Calculations on a vacant O site near the interface of orthorhombic-phase HfO2(100) on amorphous Al2O3 (1.0 Å into the amorphous Al2O3 from interface 2, at a site bonded to 2 Al + 1 Hf) with HSE06 (remark: one site in one model; a lower structure may be missing; this method missed its lab check) yield a vertical level above valence band of orthorhombic HfO2 (charge +2 to +1) of 4.97 eV, a relaxation energy after the vertical transition (charge +2 to +1) of 1.54 eV, a vertical level above valence band of orthorhombic HfO2 (charge +1 to +2) of 1.81 eV, a relaxation energy after the vertical transition (charge +1 to +2) of 1.62 eV and a mass-weighted displacement ΔQ between the charge states (+2/+1) of 3.9 amu^½ Å.